DFT results

Within PBEsol ΔSCF on r2SCAN+rVV10 geometries, a surface Ag atom (bonded to 9 Ag, and to Cl of the adsorbate; level with the adsorbate-free surface's top heavy atom; one of 7 alike) beside the adsorbed product of the step MoCl5 → MoCl4* + Cl* on clean Ag(111) surface (coverage 0.87 per nm²) (remark: its lab check passed, but had no case like this; may be in another magnetic state; the product may have lower forms) is found to have a BE(Ag 3d5/2) relative to the Fermi edge with single-line experimental calibration of 367.34 eV and a binding energy offset of the silver 3d5/2 photoemission peak from the substrate's own peak of -0.97 eV.